DFT results

mBJ predicts that cadmium zirconate (CdZrO$_{3}$) in R3c, rhombohedral has a calculated band-gap energy of 4.6 eV.